HSE06 hybrid DFT predicts that δ-tantalum mononitride (space group Fm-3m) (r2SCAN structure) (remark: the lattice has imaginary phonons at 295 K in one or more functionals) has a ρλ at constant λ of 4.62 ×10⁻¹⁶ Ω m². r2SCAN meta-GGA gives an Al vacancy in tetragonal Al3V (vanadium trialuminide) (space group I4/mmm) (D022 structure) (remark: not checked against measurements; uses lower magnetic states in which it wasn't relaxed) an activation volume of migration along the c axis of 2.2 Å^3, a Vineyard prefactor of the jump rate, c-axis hop of 9.3 THz and an absolute value of the imaginary vibrational frequency at the transition state for the jump along the c axis of 4.9 THz.